Calculations on polar Pca2₁ HfO2 containing Ca on 3.12% of cation sites together with compensating O-site vacancies on 1.56% of O sites ((001) layer strained biaxially by -3%, random alloy modelled by a single Hf31CaO63 SQS, no domain walls, long axis as 1 and polarization direction as 3, fluorite taken as the nonpolar reference) with r²SCAN+rVV10 yield a clamped-ion elastic constant C33 of 471 GPa.
Calculations on scission of surface-bound CH3C(C)CH into surface-bound CH3CC and CH on the Al/Sc termination of Al3Sc(111) with harmonic transition-state theory on r²SCAN+rVV10//rev-vdW-DF2 (remark: the same calculation in rev-vdW-DF2 missed its lab check on barriers) yield a log10 of the forward rate constant in s⁻¹ at 200 °C of -0.5, a log10 of the forward rate constant in s⁻¹ at 300 °C of 1.9, a log10 of the forward rate constant in s⁻¹ at 400 °C of 3.7 and a log10 k_b (s⁻¹ per site, unit coverages) at 300 °C of 5.7.
With transition-state theory on optB88-vdW//r²SCAN+rVV10, we obtain for tricarbonyl(trimethylenemethane)ruthenium adsorbed on a full inhibitor layer of butanethiol (bound by BuSH + OH* → C4H9S* + H2O; 3.3 per nm²) on amorphous HfO2 surface bearing 6.7 OH groups per nm² (slab cell with a surface area of 1.19 nm²) (remark: not checked against measurements; one patch of a glass that a learned potential made; with estimated vibrations) an Arrhenius activation energy of molecular desorption at 250 °C of 0.72 eV, a log10 of the rate coefficient for molecular desorption in s⁻¹ at 150 °C of 8.9, a log10 of the rate coefficient for molecular desorption in s⁻¹ at 250 °C of 10.6 and a log10 of the rate coefficient for molecular desorption in s⁻¹ at 350 °C of 11.7.
Calculations on B_Sb in aluminum antimonide (AlSb) (defects of charge -2 at 1 × 10²⁰ cm⁻³, no scattering by free electrons or holes) with PBEsol (partly with r²SCAN force constants) + T-matrix and Boltzmann transport (remark: the same calculation in r2SCAN missed its lab check on dopants that give free carriers) yield a mean rate of pure mass-difference scattering of phonons by defects at 0.5 THz of 0.064 ns⁻¹, a mean rate of pure mass-difference scattering of phonons by defects at 1 THz of 1.0 ns⁻¹, a mean rate of pure mass-difference scattering of phonons by defects at 1.5 THz of 8.2 ns⁻¹, a mean rate of pure mass-difference scattering of phonons by defects at 2 THz of 33 ns⁻¹ and a mean rate of pure mass-difference scattering of phonons by defects at 3 THz of 140 ns⁻¹.